formula	space group	functional	volume [Å³ per atom]
Ga2BAs2Sb	Imm2	revTPSS	21
Y2Si	Cmcm	SevenNet-l3i5 (machine-learned potential)	26